First-principles data

Task: estimate the r2SCAN+rVV10 result for Hg2MnBr6 (space group P-31m).
Answer: site magnetic moment (max.) 4.51 μ_B, magnetization 0.00 T and energy of the lowest non-ferromagnetic order relative to the ferromagnetic state -2 meV per magnetic atom

Task: estimate the r²SCAN result for Ba2SmCu3O6 (space group P4/mmm) (remark: 4f moments left out).
Answer: site magnetic moment (max.) 0.49 μ_B, magnetization 0.00 T and energy of the lowest non-ferromagnetic order relative to the ferromagnetic state -59 meV per magnetic atom